First-principles data

Al2B2AsP3 in No. 6 was studied in RPA@r2SCAN, where its formation energy equals -0.38 eV per atom.